Computed values

We ran r²SCAN on Pb$_{2}$Pt [I4/mmm, no. 139] and found that its shear modulus μ is 7 GPa and its Young's modulus is 19 GPa. We ran r²SCAN on SnMgCs$_{2}$ [P3$_{1}$21, no. 152] and found that its average volume per atom is 50 Å^3/atom. When CuAu3S2 [C2/c] is calculated with r²SCAN, the density is 8.62 g cm⁻³, the energy relative to competing phases is 27 meV per atom and the atomisation energy per atom is 3.47 eV/atom. We ran r²SCAN on VCu$_{3}$Te$_{2}$Se$_{2}$ [Cmm2, no. 35] and found that its formation energy is -0.4 eV/atom. When NaCo2Al3O9 [P-3] is calculated with r²SCAN, the density is 4.38 g cm⁻³, the energy relative to competing phases is 76 meV per atom, the atomisation energy per atom is 5.38 eV/atom and the total DOS at the Fermi energy is 0.27 per eV per atom. When chalcopyrite ZnSiAs$_{2}$ is calculated with r2SCAN+rVV10, the average volume per atom is 21 Å^3/atom. We ran r2SCAN+U on Mn$_{5}$LiO$_{6}$ [P31m, no. 157] and found that its density is 4.13 g cm⁻³, its energy relative to competing phases is 101 meV per atom and its total DOS at the Fermi energy is 0.33 per eV per atom. We ran r2SCAN+U on FeOHCl [Cc, no. 9] and found that its maximum local moment m$_{max}$ is 3.46 μB, its saturation magnetization is 0.00 T and its energy change from FM to the most stable non-FM ordering is -1 meV per magnetic atom. We ran r2SCAN+rVV10 on ScRbSe$_{2}$ [C2/c, no. 15] and found that its density is 3.62 g cm⁻³, its energy relative to competing phases is 132 meV per atom and its atomisation energy per atom is 4.35 eV/atom. When rutile-type VF$_{2}$ is calculated with DFT (HSE06), the E$_{g}$ (HSE06 starting point for G₀W₀) is 3.57 eV. We ran r²SCAN on RbCu4S3 [P4/mmm] and found that its density is 5.04 g cm⁻³, its energy relative to competing phases is 10 meV per atom, its atomisation energy per atom is 3.67 eV/atom and its total DOS at the Fermi energy is 0.47 per eV per atom. In the lab, it shows a density of 4.975 g/cm³ (tetragonal, X-ray density). We ran r²SCAN on LaOS [Cmce, no. 64] and found that its density is 5.29 g cm⁻³, its energy relative to competing phases is -2 meV per atom and its atomisation energy per atom is 6.14 eV/atom.